DFT results

r2SCAN meta-GGA predicts that intermetallic WNi₆Al [P4/mmm] has a stiffness matrix element C11 of 326 GPa, a stiffness matrix element C12 of 185 GPa, a stiffness matrix element C13 of 187 GPa, a stiffness matrix element C33 of 314 GPa, a stiffness matrix element C44 of 137 GPa and a stiffness matrix element C66 of 140 GPa.
r2SCAN+rVV10 predicts that RbAuI3 [C2/m] has a pressure coefficient of the band gap dE_g/dP of -271 meV/GPa, a theoretical volume deformation potential of the band gap a_V of 4.06 eV, a theoretical hydrostatic deformation potential of the lowest direct gap (dE/d ln V) of 4.50 eV and a bulk modulus of elasticity of 15.0 GPa.
r2SCAN meta-GGA predicts that intermetallic Ba₃Sr₄Au₄ [Immm] has a stiffness matrix element C11 of 37.0 GPa, a stiffness matrix element C12 of 19.1 GPa, a stiffness matrix element C13 of 20.4 GPa, a stiffness matrix element C22 of 40.9 GPa, a stiffness matrix element C23 of 20.5 GPa and a stiffness matrix element C33 of 39.2 GPa.
r2SCAN meta-GGA predicts that Ni₈Al₂As (nickel aluminum arsenide) [Immm] has an electronic density of states at the Fermi level N(E_F) of 0.57 per eV per atom.
r2SCAN+rVV10 gives CsKTl₂Br₄ (cesium potassium thallium bromide) [P2/m] a theoretical E_g^dir (with SOC) of 3.13 eV.
r2SCAN+U predicts that CaNi₂O₁₂Sr₃W₂ [P1] has a T_ord (mean field) of 43 K, a paramagnetic Curie–Weiss temperature of -46 K, a magnon bandwidth W of 12 meV, a maximum magnon velocity of 11 km/s and a slowest magnon speed of 1.2 km/s.
r2SCAN+U predicts that Co2Mn3Cr3O16 [Cm] has a mean Co Bader volume of 7.0 Å³, a mean Mn Bader volume of 6.7 Å³, a mean Cr Bader volume of 6.8 Å³ and a mean O Bader volume of 11.5 Å³.
r2SCAN meta-GGA gives GaN₃OSr₄ [Pbca] a mean Sr Bader volume of 17.7 Å³, a mean Ga Bader volume of 13.2 Å³, a mean O Bader volume of 20.0 Å³ and a mean N Bader volume of 18.4 Å³.